{"compound": "tetragonal ScCu2Si2", "space_group": "I4/mmm, No. 139", "method": "DFT-LDA", "magnetic moment per atom [μB/atom]": 0.00}
{"compound": "LaZn3As3", "space_group": "Cm", "method": "DFT (r2SCAN)", "magnetic moment per atom [μB/atom]": 0.00}
{"compound": "triclinic Pt8Ge5As3Se8", "space_group": "P1, No. 1", "method": "DFT (r2SCAN)", "magnetic moment per atom [μB/atom]": 0.00}
{"compound": "trigonal Bi4TeI", "space_group": "P-3m1, No. 164", "method": "r2SCAN+rVV10", "magnetic moment per atom [μB/atom]": 0.00}
{"compound": "trigonal ordered W6PoSe5.5S5.5", "space_group": "P3, No. 143", "method": "r2SCAN+D4", "magnetic moment per atom [μB/atom]": 0.00}
{"compound": "orthorhombic Ti4BN2", "space_group": "Cmcm, No. 63", "method": "r2SCAN+rVV10", "magnetic moment per atom [μB/atom]": 0.00}
{"compound": "rhombohedral Zr4C3N", "space_group": "R-3m, No. 166", "method": "DFT (r2SCAN)", "magnetic moment per atom [μB/atom]": 0.00}
{"compound": "tetragonal CoSi4", "space_group": "I4/mmm, No. 139", "method": "DFT (r2SCAN)", "magnetic moment per atom [μB/atom]": 0.00}
{"compound": "monoclinic Cu2ZnGeO4", "space_group": "C2/m, No. 12", "method": "DFT (r2SCAN)", "magnetic moment per atom [μB/atom]": 0.00}
{"compound": "Hf15MoC16", "space_group": "Im-3m", "method": "DFT (r2SCAN)", "magnetic moment per atom [μB/atom]": 0.00}
{"compound": "tetragonal CsZnIn2As3", "space_group": "P42/mmc, No. 131", "method": "r2SCAN+rVV10", "magnetic moment per atom [μB/atom]": 0.00}
{"compound": "rhombohedral YNb3O6", "space_group": "R-3c, No. 167", "method": "DFT (r2SCAN)", "magnetic moment per atom [μB/atom]": 0.00}
{"compound": "orthorhombic Y3Pa3Ge2Si9", "space_group": "Pmma, No. 51", "method": "DFT (r2SCAN)", "magnetic moment per atom [μB/atom]": 0.00}
{"compound": "rhombohedral Ge2Si17", "space_group": "R3, No. 146", "method": "hybrid DFT (HSE06)", "magnetic moment per atom [μB/atom]": 0.00}
{"compound": "orthorhombic Lu3GeSi4", "space_group": "Imma, No. 74", "method": "DFT (r2SCAN)", "magnetic moment per atom [μB/atom]": 0.00}
{"compound": "AgIrTe4", "space_group": "P2/m", "method": "r2SCAN+rVV10", "magnetic moment per atom [μB/atom]": 0.00}
{"compound": "RbY2BiTe2", "space_group": "P-3m1", "method": "r2SCAN+rVV10", "magnetic moment per atom [μB/atom]": 0.00}
{"compound": "CsCl-type ScPd", "method": "DFT (r2SCAN)", "magnetic moment per atom [μB/atom]": 0.00}
{"compound": "orthorhombic Co2GeSe", "space_group": "Pmn21, No. 31", "method": "r2SCAN+rVV10", "magnetic moment per atom [μB/atom]": 0.00}
{"compound": "orthorhombic Sr7AgCu24O32", "space_group": "Cmmm, No. 65", "method": "r2SCAN+U", "magnetic moment per atom [μB/atom]": 0.00}
{"compound": "orthorhombic WCrCo2B2", "space_group": "Pmn21, No. 31", "method": "DFT (r2SCAN)", "magnetic moment per atom [μB/atom]": 0.00}
{"compound": "monoclinic KPb6TcS24", "space_group": "Pm, No. 6", "method": "r2SCAN+rVV10", "remark": "the magnetic order is undecided", "magnetic moment per atom [μB/atom]": 0.12}
{"compound": "Cs4Co2VReN7", "space_group": "P-1", "method": "DFT (r2SCAN)", "magnetic moment per atom [μB/atom]": 0.00}
{"compound": "rhombohedral ZnIn2TiO6", "space_group": "R3, No. 146", "method": "r2SCAN+rVV10", "magnetic moment per atom [μB/atom]": 0.00}